r2SCAN+rVV10 predicts that the polar o-phase of ZrO2 (Pca2₁) ((101) film at 0% biaxial strain, single domain, axis 1 the long one and 3 along the polarization as counted from fluorite) has a clamped-ion piezoelectric constant e33 of 0.66 C/m2, an internal-strain term of e33 of -2.33 C/m2 and a clamped-ion elastic stiffness constant c33 of 423 GPa.